Formula	Space group	Case	Method	Remark	Result
Ba2InGaO5	Imma	magnesium on the gallium site	r2SCAN with HSE06 band edges	further charges may be stable	emission linewidth at room temperature for electron capture by the 0 charge state 0.59 eV
Ta3W (001)	P4/mmm	terminated by 2 Ta, with TaW beneath	r²SCAN	-	workfunction 3.81 eV
MgTiZn2 (111)	P4/mmm	MgTiZn2-terminated, with MgTiZn2 beneath	r²SCAN	-	site-projected magnetic moment of the outermost Ti atoms 1.06 μB
baddeleyite (zirconium(IV) oxide)	-	defect pair of strontium on the zirconium site and strontium on the zirconium site	r²SCAN	-	binding energy Eb for Sr_Zr (q = -2) + Sr_Zr (q = -2) ⇌ (Sr_Zr–Sr_Zr) (q = -4) (isolated defects minus complex) -0.54 eV
CuMg7O8	P4/mmm	(101) surface, ending in CuMgO2 over Mg2O2	r²SCAN	-	workfunction 4.50 eV
GaAl7O12 (10-11)	R-3	terminated by 4 O, with 4 Al beneath, from the bulk band edges	HSE	-	EA 0.62 eV
c-diindium trioxide	-	defect pair of magnesium on the indium site and a fluorine interstitial defect	r²SCAN	Mg_In–F_i(0) can rearrange into a lower defect; Mg_In–F_i can rearrange into a lower defect; F_i can rearrange into a lower defect	binding energy Eb for Mg_In (q = 0) + F_i (q = 0) ⇌ (Mg_In–F_i) (q = 0) (isolated defects minus complex) 1.38 eV
BaGa2Sb2	Pnma	(011) surface, ending in Sb over Ga	r2SCAN+rVV10	-	specific surface energy 0.60 J m-2
lithium hexafluorohafnate	P-31m	sulfur on the fluorine site	r2SCAN with HSE06 band edges	further charges may be stable	full width at half maximum of the emission band at room temperature for hole capture at charge -1 0.77 eV
Ba2InO3F	P4/nmm	vacancy on the barium sublattice, Wyckoff position 2c at (0.25, 0.25, 0.38), growth conditions giving the defect its lowest formation energy	r2SCAN with HSE06 band edges	further charges may be stable	defect formation energy at the valence band maximum (q = +2) 4.26 eV; defect formation energy at the valence band maximum (q = -1) 3.81 eV; defect formation energy at the valence band maximum (q = -2) 4.58 eV
MgCdTe2	I-42d	indium on the cadmium site	DD-RSH-CAM	-	ε(0/+) − Ev 2.39 eV; Ec − ε(0/+) 0.60 eV; ε(-/0) − Ev 2.48 eV; Ec − ε(-/0) 0.50 eV
cubic boron monoarsenide	F-43m	defect pair of arsenic on the boron site and carbon on the arsenic site	HSE	As_B–C_As(+1) can rearrange into a lower defect; As_B–C_As can rearrange into a lower defect	binding energy Eb for EF at the VBM (isolated defects minus complex) 1.91 eV; binding energy Eb for EF at midgap (isolated defects minus complex) 1.83 eV